Calculated properties

## Zn2SSe [P3m1], under biaxial strain of -0.5% in the (0001) plane
r²SCAN results
me*: 0.17 m_0